{"formula": "tetragonal MgAg2SiTe4", "sg": "I-42m", "case": "Au substituting for Ag, 1 out of 8", "xc": "RS-DDH", "calculated widest DOS gap near the Fermi level EF [eV]": 1.199, "calculated E_gap (HOMO-LUMO) [eV]": 1.199}
{"formula": "monoclinic Mg7In", "sg": "C2/m", "case": "neutral vacant In site, 32-atom simulation cell", "xc": "DFT (PBEsol)", "DOS near EF (about ±0.4 eV) [states/eV per atom]": 0.441}
{"formula": "orthorhombic Sc2S2Se (100)", "sg": "Immm", "case": "film 14.9 angstroms in thickness", "xc": "GAM", "E_vac − E_CBM [eV]": 3.86}
{"formula": "triclinic VS2N3Br2", "sg": "P-1", "case": "neutral interstitial Xe atom, 32-atom host supercell, chemical potentials taken from the elemental phases", "xc": "r2SCAN meta-GGA", "remark": "doubtful: it includes the strain energy of another functional's geometry", "defect formation energy [eV]": 1.68}
{"formula": "monoclinic ordered Sr0.5Ca1.5AuO2Cl", "sg": "Pm", "xc": "DD-RSH-CAM", "calculated bandgap energy [eV]": 5.18}
{"formula": "trigonal Ta5MoN6", "sg": "P31m", "case": "neutral vacant N site (next to 5 Ta), 36-atom host supercell, chemical potentials taken from the elemental phases", "xc": "r2SCAN meta-GGA", "defect formation energy [eV]": 3.36}
{"formula": "cubic BaIr2", "sg": "P4332", "xc": "HSE06 hybrid DFT", "calculated bandgap energy [eV]": 0.00}
{"formula": "monoclinic ScHfZr2N", "sg": "P2/m", "case": "W substituting for Zr, 1 out of 12", "xc": "r2SCAN meta-GGA", "substitutional energy [eV]": 1.68}
{"formula": "orthorhombic VWMo2Si8", "sg": "Cmm2", "xc": "HISS+SOC", "calculated bandgap energy [eV]": 0.00}
{"formula": "Zr4RuRh3", "sg": "Amm2", "xc": "PET-OMAD-S (machine-learned potential)", "G_VRH [GPa]": 54.11, "VRH Young's modulus [GPa]": 146.6, "maximum phonon frequency at Γ (simulation cell) [cm⁻¹]": 226.9, "ν_VRH": 0.355, "isotropic aggregate VP [km/s]": 5.107, "transverse acoustic velocity vT in polycrystalline form [km/s]": 2.423}
{"formula": "tetragonal ordered In0.4Ga0.6N", "sg": "I-4m2", "case": "P substituting for N (site 2 of 3), 1 out of 25", "xc": "DFT (PBEsol)", "substitutional energy [eV]": 1.30}
{"formula": "YbAu2", "sg": "I4/mmm", "case": "(110) surface, 12.9 Å film", "xc": "r2SCAN meta-GGA", "E_surf [J/m²]": 0.81}
{"formula": "rhombohedral Rb2KCu3As2", "sg": "R-3m", "xc": "HSE06 hybrid DFT", "incompressibility [GPa]": 24}
{"formula": "rhombohedral ordered Hg0.75Zn0.25Te", "sg": "R3m", "case": "In substituting for Zn, 1 out of 4", "xc": "r2SCAN meta-GGA", "calculated E_gap (HOMO-LUMO) [eV]": 0.000}
{"formula": "monoclinic CaBiO2Cl (001)", "sg": "P21/m", "case": "film 14.9 angstroms in thickness", "xc": "HSE06 hybrid DFT", "calculated minimum direct band gap [eV]": 4.708}
{"formula": "cubic LiZrAu4", "sg": "F-43m", "xc": "DFT (PBEsol)", "formation energy from the elements [eV atom⁻¹]": -0.22}
{"formula": "YS2", "sg": "C2/m", "case": "(010) surface, 8.5 Å film", "xc": "DFT-LDA", "VBM depth below vacuum [eV]": 5.13}
{"formula": "TiPt3SSe7", "sg": "Cm", "xc": "PBEsol+DMFT", "largest screened d-shell local moment in the paramagnetic phase [μB]": 0.000, "largest unscreened (instantaneous) d-shell local moment [μB]": 1.469}
{"formula": "fluorite-type NiSi2", "case": "Zr substituting for Ni, 1 out of 8", "xc": "DFT (PBEsol)", "substitutional energy [eV]": 2.74}
{"formula": "InGeS3", "case": "Zn substituting for In in a sheet, 1 out of 8", "xc": "r2SCAN+D3(BJ)-ATM", "net spin magnetisation per cell [μB]": 1, "largest atomic spin magnetic moment [μB]": 0.043}
{"formula": "monoclinic Pd3AsSe (001)", "sg": "C2/m", "case": "film 19.2 angstroms in thickness", "xc": "DFT (PBEsol)", "average distance from each atom to its closest neighbor [Å]": 2.451, "z_max − z_min of the slab's atomic positions [Å]": 16.77, "minimum interatomic distance [Å]": 2.382}
{"formula": "wolframite-type NiMoO4", "xc": "r2SCAN meta-GGA", "remark": "not the ground state", "V/N [Å^3/atom]": 10.5}
{"formula": "MoSn2", "sg": "I4/mcm", "case": "neutral H interstitial, 24-atom cell", "xc": "PBEsol+DMFT", "largest screened d-shell local moment in the paramagnetic phase [μB]": 0.119, "largest unscreened (instantaneous) d-shell local moment [μB]": 1.735}
{"formula": "monoclinic ordered Sn0.5Ge0.5Se0.5Te0.5", "sg": "Pm", "case": "neutral antisite Se on the Te sublattice, 32-atom simulation cell", "xc": "HISS", "calculated widest DOS gap near the Fermi level EF [eV]": 0.231, "calculated E_gap (HOMO-LUMO) [eV]": 0.231}